Calculated properties

Task: estimate the r²SCAN with HSE06 band edges result for a missing S atom in InS [Pnnm, #58] (in the growth that favours it most).
Answer: formation energy with Fermi level at valence band top (charge +2) -1.10 eV, formation energy with Fermi level at valence band top (charge +1) 0.41 eV, formation energy with Fermi level at valence band top (charge 0) 1.19 eV, formation energy with Fermi level at valence band top (charge -1) 2.89 eV and formation energy with Fermi level at valence band top (charge -2) 4.81 eV

Task: estimate the r²SCAN result for La2MoO6(101) [I41/acd, #142] (outermost layer O, subsurface half a plane of O, La and Mo, from the bulk band edges).
Answer: ionization potential 6.3 eV

Q: What does r²SCAN+U give for BiMnVO5(010) [P-1, #2] (outermost layer O, subsurface V)?
A: The surface energy is 0.7 J/m².

Q: What does HSE give for CsPb(CO3)F(0001) [P-6m2, #187] (outermost layer PbCO3, subsurface CsF, from the bulk band edges)?
A: The electron affinity is 1.9 eV.

Task: estimate the r²SCAN result for Y2Rh3Pt(01-12) [R-3m, #166] (outermost layer half a plane of Rh, subsurface Y).
Answer: outer atoms move out from slab middle (Rh) -0.20 Å

Task: estimate the r²SCAN result for a complex of a Mn substitutional on Ga and a F interstitial defect in GaN (remark: Mn_Ga–F_i can rearrange into a lower defect).
Answer: transition level above valence band (+2/+1) -0.23 eV, transition level above valence band (+1/0) 0.43 eV, transition level above valence band (0/-1) 1.01 eV and transition level above valence band (-1/-2) 2.77 eV

Task: estimate the HSE result for a complex of a Hf substitutional on Si and a P substitutional on Si in beta-Si3N4 (remark: some electrons of Hf_Si(-2) may be the host's own).
Answer: binding energy (positive if they attract) (Hf_Si(-2) + P_Si(-1) → Hf_Si–P_Si(-3)) 1.35 eV

Task: estimate the r²SCAN result for the (010) surface of BaSr3Zr4O12 [Pm] (ending in Sr2O2 over 2 O and, on the other side, ending in 2 O over 2 Zr).
Answer: mean surface energy 1.23 J/m², filled surface states above valence top 0.77 eV and mean tensile surface stress averaged over directions 0.8 N/m

Task: estimate the r²SCAN+rVV10 result for BaMgBiF(101) [P4/nmm, #129] (outermost layer Bi, subsurface MgF, from the bulk band edges).
Answer: ionization potential 4.6 eV

Task: estimate the HSE result for the (211) surface of Zn4P6N12Se [I-43m] (ending in half a plane of N over 2 P, from the bulk band edges).
Answer: electron affinity 1.9 eV

Task: estimate the r²SCAN result for Y3Au2(110) [P4/mbm, #127] (outermost layer half a plane of Y, subsurface Y).
Answer: surface energy 1.2 J/m²

Task: estimate the r²SCAN with HSE06 band edges result for interstitial Al in delafossite AgAlO2 [R-3m, #166] (remark: further charges may be stable).
Answer: zero phonon line (electron capture at charge +2) 1.65 eV, relaxation energy (electron capture at charge +2) 0.46 eV, mean phonon energy (electron capture at charge +2) 49 meV, classical barrier to nonradiative capture (electron capture at charge +2) 0.78 eV, emission peak if radiative (electron capture at charge +2) 1.20 eV and emission width at 300 K (electron capture at charge +2) 0.41 eV